Simulation summary

O vacancy with added F near the interface of monoclinic HfO$_{2}$(001) on amorphous SiO$_{2}$, 2.0 Å into the amorphous SiO2 from interface 1
functional: DFT-r2SCAN
remark: one site in one model; a metastable level in HSE06; the passivant doesn't stay bonded at the defect; the same calculation in HSE06 missed its lab check
transition level above valence band of monoclinic HfO2 (0/-1): 3.25 eV